First-principles data

1. Fe2Co5Ni in I4/mmm, -2% uniaxial strain along [001]: HSE (remark: doubtful: the cells may be in different spin or electronic states, so their differences needn't come from the stated change) total magnetic moment per atom 2.0 μB/atom
2. triclinic SrAg2SiS3Se in P1: GGA-PBEsol mean atomic volume 22 Å³/atom
3. monoclinic AuCl3 in P2_1/c, +0.75% biaxial strain in the (001) plane: evGW0@r2SCAN E_onset (α = 10 μm⁻¹) 3.910 eV, reflectivity at 589 nm 12.68 %, RI at 589 nm 2.106, Im(ñ) at 589 nm 0.000, RI at 193 nm 2.320, Im(ñ) at 193 nm 1.515
4. orthorhombic Ti2Ni7 in Fmmm: EAM (force field) mean atomic volume 12 Å³/atom
5. Ti3NiRh2 in P4/mmm: LDA N(E) within ~0.2 eV of E_F 1.268 states/eV per atom
6. tetragonal Ti4NbCo5 in P4/mmm, at 4 GPa: MACE-MPA-0 (machine-learned potential) mean atomic volume 13 Å³/atom
7. orthorhombic Cu2TiSeTe2 in Cmc2_1, -1% uniaxial strain along [010]: r²SCAN unit cell dimension a 12.79 Å, unit cell dimension b 6.380 Å, unit-cell parameter c 6.304 Å, density 6.573 g/cm3, mean nearest-neighbor separation 2.460 Å, distance from tellurium to the closest atom in its first coordination shell 2.628 Å
8. MoBO4 in I-4, on the lattice of CrBO4: r²SCAN total magnetic moment per atom 0.2 μB/atom
9. NbMoCr3C2 in Cm, +2% uniaxial strain along [001], other dimensions held: HSE elastic strain energy 4.847 meV atom⁻¹, σ (uniaxial, tension positive) 7.227 GPa
10. monoclinic ordered Hf0.5Ti1.5CoAu in Cm: r²SCAN unit cell dimension a 10.82 Å, unit cell dimension b 8.467 Å, unit-cell parameter c 6.208 Å, density 10.94 g/cm3, mean nearest-neighbor separation 2.485 Å, angle β between the conventional lattice vectors a and c 117.2 degrees
11. rhombohedral Zr2IrRh3 in R-3m: LDA (VWN) N(E) within ~0.2 eV of E_F 1.045 states/eV per atom
12. Ti2WAl2 in C2/m, +2.4% biaxial strain in the (001) plane, other dimensions held: EAM (force field) (remark: doubtful: it relaxed to a cell whose proportions differ from the given one's by over 8%) elastic strain energy 13.22 meV atom⁻¹, direction-averaged in-plane stress σ_ip (positive for tension) 4.934 GPa